compound  space group  system  functional  remark  result
Co_2 on single-layer MoTe2  -  most stable isomer lying flat on the surface  r2SCAN+rVV10  the flat form isn't level  shortest Co-Co distance within the cluster 2.34 Å; shortest distance to a surface Te atom 2.35 Å; net Bader charge on the cluster 0.21 e; net Hirshfeld spin moment on the cluster 1.4 μB; adhesion energy against the free cluster frozen in this shape (positive if bound) 2.39 eV
InGaZnO4 (amorphous)  -  O atom (bonded to 1 In, 1 Ga and 1 Zn; 3.28 Å from the defect) at an O vacancy holding one H (charge -1; as H on metal; the missing O was bonded to 2 In, 1 Ga and 1 Zn; nearest metals In at 1.8 Å, Zn at 1.9 Å, Ga at 2.3 Å, In at 2.6 Å and Zn at 3.0 Å)  r²SCAN  such values missed their lab check; a learned potential made the glass; it may ionize in a larger cell; metals trap two of the electrons, and in HSE06 such forms are almost never as stable as charge +1  quadrupole coupling C_Q of ¹⁷O 4.02 MHz; field-gradient asymmetry η 0.76
beryllium-doped HfO2 in the polar Pca2_1 phase, Be on 3.12% of cation sites with compensating V_O on 1.56% of O sites  -  ε = +2% (biaxial), (111) film, Hf31BeO63 SQS supercell, uniform P reversal, spacer and polar layers trading places  r2SCAN+rVV10  not checked against measurements  energy of the reversed state relative to the start, with the dopants left in place 0.7 meV per formula unit; spontaneous polarization (half the charge switched along c) 41.4 μC/cm²; spontaneous polarization (normal to the film) 23.6 μC/cm²
NiSi  Pnma  Pt-N complex (substitutional Pt and off-center substitutional N on two Ni sites), MnP-type structure, 96-site supercell, pair separation 3.27 Å, ideal site separation 2.69 Å, 1 shared host neighbour(s), N coordinated by 3 Si and 1 Ni  r²SCAN  not checked against measurements; may include binding to the vacancy beside N  binding energy (positive if they attract) -0.111 eV
gaseous CoCp(CO)(thf)  -  name: carbonyl(cyclopentadienyl)(tetrahydrofuran)cobalt  binary-encounter-Bethe (BEB) theory on G0W0 levels//ωB97X-D3(BJ)  not checked against measurements; a ground state's spin is unsure  electron-impact ionization rate coefficient (Maxwellian electrons, kT = 2 eV) 1.6e-15 m³/s; electron-impact ionization rate coefficient (Maxwellian electrons, kT = 3 eV) 8.8e-15 m³/s; electron-impact ionization rate coefficient (Maxwellian electrons, kT = 5 eV) 4.6e-14 m³/s; electron-impact ionization rate coefficient (Maxwellian electrons, kT = 10 eV) 2.2e-13 m³/s
initially bare α-quartz SiO2(0001), closed by siloxane bridges, after replacing 4.9 O per nm² by S  -  reaction O(surface) + H2S(g) → S(surface) + H2O(g), A = 1.44 nm² per surface cell  RPBE//r2SCAN+rVV10  not checked against measurements  mean reaction energy (from zero up to this coverage) 1.00 eV; mean reaction energy (from 3.5 per nm² up to this coverage) 1.14 eV
hydroxylated monoclinic HfO2(001) surface (7.6 bridging OH/nm²)  -  surface Hf atom (bonded to 6 O, and to F of the adsorbate; 1.1 Å below the adsorbate-free surface's top heavy atom) beside intact adsorbed HF, areal coverage of 0.95 per square nanometer  PBEsol ΔSCF on r2SCAN+rVV10 geometries  its lab check passed, but had no case like this; its calibration, in a metal, may not carry over; at best metastable, as a reacted form is lower; less sure for a transition metal in a compound  core-level Hf 4f7/2 binding energy (from the vacuum level of the adsorbate-free surface, calibrated to one measured line) 21.22 eV
hydrogen transfer from adsorbed SiH3OCH(CH2N(CH3)2)(CH3) to the Ni(111) surface leaving adsorbed SiH2OCH(CH2N(CH3)2)(CH3)  -  -  harmonic transition-state theory on RPBE//rev-vdW-DF2  the path may rise further; it probably has a faster way to split; only an estimate, as no saddle converged  log10 of the backward rate constant in s⁻¹ (300 °C, per site at unit coverages) -0.4; log10 of the reaction probability per collision from the gas (300 °C) -11.6
HfO4Zr  Pc  nearest-neighbor Ta_Hf–Al_Hf pair, spin-1/2 center of approximate C1 symmetry in the -1 charge state, polar o-phase, Hf and Zr ordered on alternate (001) planes  PBEsol on HSE06 geometries  -  net spin on all the Al atoms 0.00 electrons; net spin on all the Hf atoms 0.03 electrons; net spin on all the O atoms 0.25 electrons; net spin on all the Ta atoms 0.54 electrons; net spin on all the Zr atoms 0.17 electrons
a single Ag adatom on V(110)  -  -  r2SCAN+rVV10  this method missed its lab check on barriers; the slab's magnetism may be an artefact  hopping diffusion barrier in the easiest direction 0.179 eV
bilayer of MoSiGeN4 (N-Ge-N-Mo-N-Si-N from the bottom) on WSi2N4 sliding from AbBcBbA BcCaCcB to AbBcBbA CaAbAaC stacking  -  stacking notation starts at the bottom, capitals mark anions, common in-plane lattice imposed on the layers  LDA  not checked against measurements  peak interlayer shear stress (out of AbBcBbA BcCaCcB stacking) 537 MPa
RuAl  Pm-3m  randomly placed Ag atoms on Ru sites, 2.8 per 100 lattice sites, or 6% of the Ru sites  GGA-PBEsol  -  density of states at the Fermi level 0.74 states/(eV atom)
Ni2Si  Pnma  Zr diffusion by exchange with a vacancy, Ni-site species + V_Ni pair, cell setting with b < a < c  RPBE on r2SCAN geometries  not checked against measurements; an upper bound; activation energies built on it missed their lab check  migration barrier (along [100]) 1.63 eV; upper bound on the migration barrier (within the (001) plane) 1.77 eV; upper bound on the migration barrier (in all three dimensions) 1.87 eV; top of the highest hop in which the guest moves (above the lowest guest-vacancy pair) 1.61 eV
S diffusion along the symmetrical [1-10] tilt boundary (Σ = 3, (112) boundary plane) in face-centred cubic Rh  -  -  GGA-PBEsol  the same calculation in r2SCAN missed its lab check  segregation energy from its most stable site in bulk Rh (negative if bound) -1.32 eV
Ti  P6_3/mmc  unsupported 2.32-nm-thick nanosheet with (0001) faces, made, 10-atomic-layer-thick film  r²SCAN  magnetic here, unlike the bulk, perhaps spuriously; functionals differ widely on its moments  largest atomic magnetic moment 0.91 μB; lowest atomic magnetic moment (negative if opposed to the largest) -0.27 μB; net sum of the atomic magnetic moments (per 10-atom cell) 1.40 μB
monoclinic O2Zr  -  nearest-neighbor Ca_Zr–C_O pair, charge -1, spin 1/2, on the O site with 3 Zr at a mean 2.09 Å, about C1 symmetry, nucleus: O with 3 Zr at 2.06 to 2.10 Å, 2.77 Å from the atom with the most spin  HSE  -  principal ¹⁷O hyperfine value (smallest in size) -8.37 MHz; principal ¹⁷O hyperfine value (middle in size) -8.47 MHz; principal ¹⁷O hyperfine value (largest in size) -21.6 MHz; core-polarization part of the isotropic ¹⁷O hyperfine coupling 3.39 MHz
isolated Ru adatom on one pseudomorphic Ru layer grown on W(110)  -  -  GGA-PBEsol  not checked against measurements; the search for paths was incomplete; it may sink or react before it hops; probably depends on the cell's size; the clean slab's structure differs between functionals; the added element's arrangement is assumed  hopping diffusion barrier in the easiest direction 0.396 eV
rhombohedral Bi2Te3  R-3m  Sc on Bi's site  r2SCAN+rVV10  -  distance from the Sc atom to its nearest neighbour, Te (charge 0) 2.97 Å; displacement of the Sc atom from the lattice site (charge 0) 0.22 Å
the reaction ZrF3* → ZrF2* + F* on Si-terminated ZrSi2(021) (axes c < a < b)  -  -  optB88-vdW//rev-vdW-DF2  the same calculation in rev-vdW-DF2 missed its lab check  activation barrier from the adsorbed reactant 0.97 eV
clean MgO(100)  -  surface O atom (bonded to 4 Mg, and to Ta of the adsorbate; 0.7 Å above the adsorbate-free surface's top heavy atom) beside intact adsorbed TaCl5, areal coverage of 0.71 per square nanometer  r2SCAN on r2SCAN+rVV10 geometries  a bond of the surface opens  Bader charge of O (ground state) -1.40 e; Bader charge of O (with the core hole, counting its charge) -0.87 e
wurtzite GaN  P6_3mc  nearest-neighbor F_N–Al_Ga pair, charge +1, spin 1/2, about Cs symmetry, nucleus: N with 4 Ga at 1.91 to 1.97 Å, 3.75 Å from the atom with the most spin, mean of 2 alike  r2SCAN on HSE06 geometries  this charge is never the stable one; in a test radical the isotropic part was over 25% off the all-electron value  isotropic ¹⁴N hyperfine coupling a 11.1 MHz; axial ¹⁴N hyperfine coupling b (A∥ = a + 2b) 1.20 MHz
In on Al's site near the interface of amorphous Al2O3 on amorphous InGa3Zn2O8  -  0.9 Å into the amorphous Al2O3 from interface 1, at a site bonded to 6 O, Fermi level at the VBM of amorphous InGa3Zn2O8, against tetragonal In and fcc Al  r²SCAN  one site in one model; not checked against measurements  formation energy (charge 0) 3.78 eV
3C-CSi  -  Al_Si center, net spin moment: 1 μB for charge 0, 0 μB for charge -1  HISS  such barriers missed their lab check, and real ones can be far lower  classical capture barrier from the configuration-coordinate curves (electron capture at charge 0) 1.10 eV
theta-Al2O3  -  nearest-neighbor Si_Al–Mg_Al pair, charge 0, C1 symmetry, local vibrational mode: the only one, mainly a stretch of O-Si  r²SCAN  may lie within the host's longitudinal optical band  share of the mode's kinetic energy (on an O 1.61 Å from the defect's Si) 0.52; share of the mode's kinetic energy (on the defect's Si) 0.35; share of the mode's kinetic energy (on an O 1.65 Å from the defect's Si) 0.04
reaction Ru(CH2CHCHCH2)(PhEt)* → Ru(CH2CHCHCH2)* + PhEt* on Ru(0001) precovered with 7.5 O per nm²  -  1.59 nm² cell, PhEt: ethylbenzene  harmonic transition-state theory on RPBE//rev-vdW-DF2  an adsorbate's ring lies on the surface, and has nearly left its metal; an adsorbed state may be short-lived; the saddle is mainly another motion than the bond's breaking; may be too fast, as any rise to the separated fragments isn't counted; the reactant is unbound in this method, so this means little  log10 of the forward rate constant in s⁻¹ (200 °C) 12.1; log10 of the forward rate constant in s⁻¹ (300 °C) 12.3; log10 of the forward rate constant in s⁻¹ (400 °C) 12.4
dissociation of adsorbed H2 into 2 H adatoms on Ir(211) with CH2CHCH2 preadsorbed at 1.8 nm⁻²  -  lateral cell area: 1.09 nm²  optB88-vdW//rev-vdW-DF2  the same calculation in rev-vdW-DF2 missed its lab check on clean surfaces' barriers; it may split as it lands; the saddle is mainly another motion than the bond's breaking  activation barrier from the adsorbed reactant 0.23 eV
Ga-terminated GaAs(001)/Al2O3 heterostructure  -  Ga dangling bond (backed by two As and one O) (charge 0; spin moment 1 μB; 0.5 Å into the GaAs from the interface; nearest its centre are Ga at 0.0 Å, O at 1.9 Å and As at 2.5 Å) in a stack  PBEsol on HSE06 geometries  atoms' shifts narrowly missed their lab check; one small model of the interface  initial-state Ga 2p binding-energy shift caused by the defect (one atom 3.5 Å from the defect's centre) 0.00 eV; initial-state O 1s binding-energy shift caused by the defect (one atom 3.7 Å from the defect's centre) 0.01 eV; initial-state Ga 2p binding-energy shift caused by the defect (one atom 3.8 Å from the defect's centre) 0.00 eV; initial-state O 1s binding-energy shift caused by the defect (mean over 2 atoms 3.8 Å from the defect's centre) 0.03 eV; initial-state Ga 2p binding-energy shift caused by the defect (one atom 3.9 Å from the defect's centre) 0.01 eV; initial-state Al 2p binding-energy shift caused by the defect (mean over 2 atoms 4.0 Å from the defect's centre) 0.01 eV
a-In–Ga–Zn–O with cation ratio In:Ga:Zn = 1:3:6  -  O atom (bonded to 2 Ga and 2 Zn; 2.95 Å from the defect) at interstitial H (charge +1; as a hydroxyl; nearest metals Zn at 2.5 Å, Ga at 2.7 Å, In at 2.8 Å, Zn at 3.0 Å and Zn at 3.1 Å)  r²SCAN  not checked against measurements; a learned potential made the glass; without the cell's charged background, about 0.2 eV higher per unit of positive charge; with the core hole its sign may differ  initial-state O 1s binding-energy shift (relative to its element's mean in the defect-free film) 0.27 eV; initial-state O 1s binding-energy shift (relative to the same atom without the defect) -0.08 eV
bilayer of GaSe-type Ga2SSe (S-Ga-Ga-Se from the bottom) on HfS2 midway between AbC AccA and AbC BaaB stacking  -  stacking notation starts at the bottom, capitals mark anions, common in-plane lattice imposed on the layers  optB86b-vdW  not checked against measurements; sensitive to the choice of valence shells  energy relative to AbC AccA stacking 17.82 meV per unit cell; interlayer spacing between the facing atomic planes 3.163 Å
transition state of the gas-phase ligand exchange Pt(CH3)3Cp + AlCl3 → Pt(CH3)3Cl + AlCpCl2  -  singlet channel, step 1 out of 2  ωB97X-D3(BJ)  -  Pt-C distance (bond that the reaction breaks) 2.37 Å; Pt-C Mayer bond order (bond that the reaction breaks) 0.87; Al-Cl distance (bond that the reaction breaks) 2.12 Å; Al-Cl Mayer bond order (bond that the reaction breaks) 1.03; Pt-Cl distance (bond that the reaction forms) 3.33 Å; Pt-Cl Mayer bond order (bond that the reaction forms) 0.13
gas-phase dissociative ionization e⁻ + SbMe2(OSiMe3) → SbMe(OSiMe3) + CH3⁺ + 2 e⁻  -  -  PBE0-D3(BJ)//ωB97X-D3(BJ)  not checked against measurements  thermochemical threshold energy at 0 K 12.47 eV
α-Ga2O3 (R-3c) with Sn on 6.25% of the Ga sites (2.6×10²¹ cm⁻³)  -  periodic array of neutral dopants, at the undoped r2SCAN lattice, no spin-orbit coupling  HSE06 on r2SCAN geometries  not checked against measurements  band velocity relative to the undoped band's (corrected for the array's band folding, at the Fermi surface) 1.02; spectral weight kept by the unfolded band (at the Fermi surface) 79 %; share of the band on Sn (at the Fermi surface) 18 %; share of the band on the replaced atom before doping (at the Fermi surface) 3.2 %